DFT results

crystal; space group; case; theory; computed Eg [eV]
In4NAs3; Pmm2, orthorhombic; -0.75% equibiaxial strain in (001); HSE; 0.00